At the r2SCAN meta-GGA level, a vacancy of O in cubic Sc2O3 in Ia-3 (charge +2) (remark: such values missed their lab check, which had only other elements) shows a mean Sc 2p BE shift vs. defect-free bulk in the initial-state approximation (2 atoms 2.3 Å from the defect centre, lower-valued of 2 groups at this distance) of 0.35 eV, an initial-state Sc 2p core-level binding energy shift relative to the pristine crystal for an atom 2.3 Å from the defect center (higher value of 2 inequivalent site types at that distance) of 0.45 eV, an initial-state ΔBE(Sc 2p) vs. defect-free crystal (single atom at r = 2.4 Å from defect center) of 0.44 eV and an initial-state ΔBE(Sc 2p) vs. defect-free crystal (single atom at r = 3.7 Å from defect center) of 0.52 eV.